DFT results

Q: What does r2SCAN give for LaSiGe (P6/mmm)?
A: The ΔEf is -0.67 eV per atom.